DFT results

We ran PBE0 on AgGa2LiSe3Te [P1] (in the unit cell of LiAgAl2Se3Te) and found that its theoretical bandgap energy is 2.82 eV.